Computed values

When the (100) surface of Sc5AsSe4 [Immm] (7.6 Å film) is calculated with r²SCAN, the DOS within ~0.2 eV of EF is 0.644 states/eV per atom.
When Bi2 Se1 Te2 [C2/m, #12] is calculated with r²SCAN+rVV10, the volume per atom is 33.1 Å3/atom.
We ran rev-vdW-DF2 on benitoite-type BaSi₄O₉ and found that its calculated largest energy gap near the Fermi level is 4.366 eV and its calculated energy separation between the highest filled and lowest empty states is 4.366 eV.
We ran HSE on the (100) surface plane of C4 Mo3 W1 [Pmn2₁, #31] (5.8 Å thick layer) and found that its work function Φ is 4.35 eV.